First-principles data

Ta₂Mo₂O₁₁ (R-3m) | the RPA on a reaction (on r2SCAN's orbitals, with some energies from r2SCAN+rVV10) (remark: from its rivals) | average potential for lithium uptake down to 0.05 V in the random phase approximation 1.47 V
strontium gehlenite (Sr₂Al₂SiO₇), (001)-oriented surface | r2SCAN meta-GGA | γ_surf 1.3 J/m²
K₃NaCd₂Bi₂O (Immm) | r2SCAN meta-GGA | formation energy -0.7 eV per atom
PtRh₂Se₅ (C2/m) | r2SCAN+rVV10 | density 8.46 g cm⁻³ | energy above the convex hull of competing phases 53 meV/atom | cohesive energy of the solid 4.35 eV per atom | DOS at the Fermi level 0.30 per eV per atom
MnCoAl2 (P4/mmm) | r2SCAN meta-GGA | volume per atom 12 Å3/atom
Hf₂MnZn₃ (R-3m) | r2SCAN meta-GGA | magnetic moment 0.1 μB/atom
MgGe2Bi2 (I41/amd) | r2SCAN+rVV10 | formation energy 0.1 eV per atom
FeCo2Ga4 (P4/mmm) | r2SCAN meta-GGA (remark: not an altermagnet) | current spin polarization P (maximized over direction) 0.00 % | largest altermagnetic splitting between spin-up and spin-down bands 0.00 eV | avg. altermagnetic splitting ΔE_avg 0.000 eV